DFT results

K3CdNi2F9 [P-3m1] was studied in HSE06, where its calculated band gap equals 5.9 eV.

Within r2SCAN+SOC, Ba(PF₆)Cl [#160] is found to have a valence-band spin-splitting energy of 0.00 meV and a conduction-electron spin splitting of 0.00 meV.